DFT results

α-BeI$_{2}$ (space group Ibam); PET-MAD-S 1.6+D3(BJ) (machine-learned potential); average κ$_{L}$ at room temperature 1.781 W m⁻¹ K⁻¹; average κ$_{L}$ at room temperature (isotopically pure) 1.781 W m⁻¹ K⁻¹